Computed values

| crystal | space group | method | result |
|---|---|---|---|
| SnTi$_3$O | Pm$\bar{3}$m | r2SCAN | elastic tensor component C$_{11}$ 238 GPa; elastic tensor component C$_{12}$ 85.1 GPa; elastic tensor component C$_{44}$ 75.0 GPa |
| BeGeAsP | Cc | r2SCAN | elastic tensor component C$_{44}$ 77.7 GPa; elastic tensor component C$_{55}$ 77.7 GPa; elastic tensor component C$_{66}$ 47.8 GPa; elastic tensor component C$_{15}$ 0.3 GPa; elastic tensor component C$_{25}$ -0.3 GPa; elastic tensor component C$_{35}$ -0.6 GPa |
| ordered TiTe$_{1.5}$Se$_{0.5}$ | Pm | r2SCAN+rVV10 | elastic tensor component C$_{11}$ 87.7 GPa; elastic tensor component C$_{12}$ 22.3 GPa; elastic tensor component C$_{13}$ 13.0 GPa; elastic tensor component C$_{22}$ 87.9 GPa; elastic tensor component C$_{23}$ 13.9 GPa; elastic tensor component C$_{33}$ 31.6 GPa |
| Sc$_6$AsSe$_2$S$_3$ | C2/m | r2SCAN | elastic tensor component C$_{46}$ 26.0 GPa |
| In$_4$P$_6$S$_{18}$ | P2$_1$/c | r2SCAN+rVV10 | elastic tensor component C$_{46}$ -8.5 GPa |
| Sc2Mn3 | Cmce | r2SCAN | elastic tensor component C$_{11}$ 96.4 GPa; elastic tensor component C$_{12}$ 50.1 GPa; elastic tensor component C$_{13}$ 36.0 GPa; elastic tensor component C$_{22}$ 79.4 GPa; elastic tensor component C$_{23}$ 37.5 GPa; elastic tensor component C$_{33}$ 94.8 GPa |
| gadolinium tantalate | P2/c | r2SCAN | elastic tensor component C$_{11}$ 305 GPa; elastic tensor component C$_{12}$ 99.5 GPa; elastic tensor component C$_{13}$ 129 GPa; elastic tensor component C$_{22}$ 202 GPa; elastic tensor component C$_{23}$ 97.4 GPa; elastic tensor component C$_{33}$ 315 GPa |
| Cs$_2$LiCoC$_6$N$_6$ | Fm$\bar{3}$m | r2SCAN | elastic tensor component C$_{11}$ 51.5 GPa; elastic tensor component C$_{12}$ 17.0 GPa; elastic tensor component C$_{44}$ 4.9 GPa |
| Co$_2$YLaGe$_2$C | Cm | r2SCAN | elastic tensor component C$_{46}$ 8.7 GPa |
| Bi$_2$SrO$_4$ | C2/m | r2SCAN+rVV10 | elastic tensor component C$_{46}$ 1.3 GPa |
| BaTaP$_2$O$_8$ | C2/m | r2SCAN | elastic tensor component C$_{44}$ 45.6 GPa; elastic tensor component C$_{55}$ 34.5 GPa; elastic tensor component C$_{66}$ 33.6 GPa; elastic tensor component C$_{15}$ -13.2 GPa; elastic tensor component C$_{25}$ -18.8 GPa; elastic tensor component C$_{35}$ -6.8 GPa |
| guanidinium tribromocadmate | C2/c | r2SCAN+rVV10 | elastic tensor component C$_{11}$ 18.8 GPa; elastic tensor component C$_{12}$ 8.4 GPa; elastic tensor component C$_{13}$ 9.4 GPa; elastic tensor component C$_{22}$ 27.3 GPa; elastic tensor component C$_{23}$ 17.0 GPa; elastic tensor component C$_{33}$ 37.5 GPa |
| Ca$_8$Sb$_5$Te | I$\bar{4}$ | r2SCAN+rVV10 | elastic tensor component C$_{11}$ 85.4 GPa; elastic tensor component C$_{12}$ 22.5 GPa; elastic tensor component C$_{13}$ 21.6 GPa; elastic tensor component C$_{33}$ 84.6 GPa; elastic tensor component C$_{44}$ 18.9 GPa; elastic tensor component C$_{66}$ 20.5 GPa |
| ordered ZrSiSe$_{0.5}$S$_{0.5}$ | P4mm | r2SCAN | elastic tensor component C$_{11}$ 253 GPa; elastic tensor component C$_{12}$ 65.5 GPa; elastic tensor component C$_{13}$ 80.9 GPa; elastic tensor component C$_{33}$ 110 GPa; elastic tensor component C$_{44}$ 85.7 GPa; elastic tensor component C$_{66}$ 121 GPa |
| Sc2Ni9Al | P4/mmm | r2SCAN | elastic tensor component C$_{11}$ 249 GPa; elastic tensor component C$_{12}$ 129 GPa; elastic tensor component C$_{13}$ 141 GPa; elastic tensor component C$_{33}$ 240 GPa; elastic tensor component C$_{44}$ 116 GPa; elastic tensor component C$_{66}$ 110 GPa |
| MnGa2SeS3 | P1 | r2SCAN | elastic tensor component C$_{45}$ -0.3 GPa; elastic tensor component C$_{46}$ -0.6 GPa; elastic tensor component C$_{56}$ 0.6 GPa |
| ZnCo$_4$Fe | Cmmm | r2SCAN | elastic tensor component C$_{44}$ 149 GPa; elastic tensor component C$_{55}$ 41.5 GPa; elastic tensor component C$_{66}$ 149 GPa |
| MgHgS2 | Cm | r2SCAN | elastic tensor component C$_{44}$ 23.2 GPa; elastic tensor component C$_{55}$ 18.7 GPa; elastic tensor component C$_{66}$ 13.1 GPa; elastic tensor component C$_{15}$ 2.7 GPa; elastic tensor component C$_{25}$ 6.5 GPa; elastic tensor component C$_{35}$ -9.5 GPa |
| rubidium triborate | P2$_1$2$_1$2$_1$ | r2SCAN | elastic tensor component C$_{11}$ 21.9 GPa; elastic tensor component C$_{12}$ 11.8 GPa; elastic tensor component C$_{13}$ 20.2 GPa; elastic tensor component C$_{22}$ 65.3 GPa; elastic tensor component C$_{23}$ 21.9 GPa; elastic tensor component C$_{33}$ 124 GPa |
| Bi$_2$CoSc$_6$ | P$\bar{6}$2m | r2SCAN | elastic tensor component C$_{11}$ 129 GPa; elastic tensor component C$_{12}$ 49.0 GPa; elastic tensor component C$_{13}$ 47.2 GPa; elastic tensor component C$_{33}$ 107 GPa; elastic tensor component C$_{44}$ 52.0 GPa |
| Sr2CoScO5 | P21 | r2SCAN+U | elastic tensor component C$_{11}$ 218 GPa; elastic tensor component C$_{12}$ 47.5 GPa; elastic tensor component C$_{13}$ 44.0 GPa; elastic tensor component C$_{22}$ 121 GPa; elastic tensor component C$_{23}$ 71.2 GPa; elastic tensor component C$_{33}$ 85.5 GPa |
| PtDyGe$_2$ | Immm | r2SCAN | elastic tensor component C$_{11}$ 203 GPa; elastic tensor component C$_{12}$ 62.5 GPa; elastic tensor component C$_{13}$ 101 GPa; elastic tensor component C$_{22}$ 256 GPa; elastic tensor component C$_{23}$ 77.1 GPa; elastic tensor component C$_{33}$ 186 GPa |
| Na$_2$CsBO$_3$ | Pmmn | r2SCAN | elastic tensor component C$_{44}$ 25.3 GPa; elastic tensor component C$_{55}$ 20.1 GPa; elastic tensor component C$_{66}$ 10.8 GPa |
| Mo$_2$V$_{13}$ | P$\bar{1}$ | r2SCAN | elastic tensor component C$_{45}$ -1.4 GPa; elastic tensor component C$_{46}$ -10.6 GPa; elastic tensor component C$_{56}$ -0.9 GPa |
| Ba2(H2PO3)2(C2O4) | C2/c | r2SCAN+rVV10 | elastic tensor component C$_{46}$ -2.0 GPa |
| SnInO$_2$F | P4mm | r2SCAN+rVV10 | elastic tensor component C$_{11}$ 141 GPa; elastic tensor component C$_{12}$ 69.7 GPa; elastic tensor component C$_{13}$ 49.1 GPa; elastic tensor component C$_{33}$ 63.8 GPa; elastic tensor component C$_{44}$ 12.5 GPa; elastic tensor component C$_{66}$ 82.0 GPa |
| PbPd$_2$Dy$_2$ | P4/mbm | r2SCAN | elastic tensor component C$_{11}$ 137 GPa; elastic tensor component C$_{12}$ 70.7 GPa; elastic tensor component C$_{13}$ 73.0 GPa; elastic tensor component C$_{33}$ 123 GPa; elastic tensor component C$_{44}$ 35.0 GPa; elastic tensor component C$_{66}$ 33.7 GPa |
| Co$_2$Mn$_3$CrP$_6$O$_{24}$ | P1 | r2SCAN+U | elastic tensor component C$_{11}$ 235 GPa; elastic tensor component C$_{12}$ 111 GPa; elastic tensor component C$_{13}$ 105 GPa; elastic tensor component C$_{22}$ 235 GPa; elastic tensor component C$_{23}$ 105 GPa; elastic tensor component C$_{33}$ 236 GPa |
| copper(II) fluorosulfate | P$\bar{1}$ | r2SCAN+rVV10 | elastic tensor component C$_{44}$ 16.6 GPa; elastic tensor component C$_{55}$ 14.7 GPa; elastic tensor component C$_{66}$ 20.5 GPa; elastic tensor component C$_{14}$ 6.1 GPa; elastic tensor component C$_{15}$ -0.2 GPa; elastic tensor component C$_{16}$ -2.1 GPa |
| La3ScMg | #12 | r2SCAN | elastic tensor component C$_{46}$ 2.8 GPa |
| Y3C | R-3m | r2SCAN | elastic tensor component C$_{11}$ 125 GPa; elastic tensor component C$_{12}$ 38.5 GPa; elastic tensor component C$_{13}$ 10.7 GPa; elastic tensor component C$_{33}$ 106 GPa; elastic tensor component C$_{44}$ 14.4 GPa; elastic tensor component C$_{14}$ 7.9 GPa |
| VTiC | Pnma | r2SCAN | elastic tensor component C$_{44}$ 138 GPa; elastic tensor component C$_{55}$ 38.7 GPa; elastic tensor component C$_{66}$ 161 GPa |